Calculations on Ba3SrSn3Si in Amm2 with r2SCAN yield a net magnetic moment of 0.00 μB per atom. With r2SCAN, we obtain for Rb2LiPS4 in C2/c a net magnetic moment of 0.00 μB per atom. Calculations on RbGeCl$_3$ in P$\bar{3}$m1, no. 164 with r2SCAN+rVV10 yield a net magnetic moment of 0.00 μB per atom. With HSE06, we obtain for LiBeAs in P4/nmm, no. 129 a net magnetic moment of 0.00 μB per atom.